How well do first-principles methods describe CsCl-type RhTi?

Lattice constant a
- calculated, PBE: 3.109 Å
- calculated, PBEsol: 3.071 Å
- calculated, r2SCAN: 3.091 Å
- lab: 3.126 Å (CsCl type, 1273 K, X-ray diffraction)